DFT results

With r²SCAN, we obtain for In5Ga2 (space group P4/mbm, #127) a product of resistivity and electron mean free path along the least favourable axis of 10.1 ×10⁻¹⁶ Ω m². With r²SCAN, we obtain for Y2TaPt9 (space group P4/mmm, #123) a product of resistivity and electron mean free path along the least favourable axis of 26.5 ×10⁻¹⁶ Ω m². Calculations on ErRh2Si2 (space group I4/mmm, #139) with r²SCAN yield a product of resistivity and electron mean free path along the least favourable axis of 19.0 ×10⁻¹⁶ Ω m². With r²SCAN, we obtain for SrRhGa11 (space group C2/m, #12) a product of resistivity and electron mean free path along the least favourable axis of 20.3 ×10⁻¹⁶ Ω m². With r²SCAN, we obtain for ScRh2Si (space group Cmcm, #63) a product of resistivity and electron mean free path along the least favourable axis of 16.7 ×10⁻¹⁶ Ω m². Calculations on WPd4 (space group R-3m, #166) with r²SCAN yield a product of resistivity and electron mean free path along the least favourable axis of 18.8 ×10⁻¹⁶ Ω m². Calculations on SrScIn2 (space group P4/mmm, #123) with r²SCAN yield a product of resistivity and electron mean free path along the least favourable axis of 35.0 ×10⁻¹⁶ Ω m². With r²SCAN, we obtain for VNi5Pt2 (space group Pbam) a product of resistivity and electron mean free path along the least favourable axis of 16.5 ×10⁻¹⁶ Ω m² and a current spin polarization of 41 %.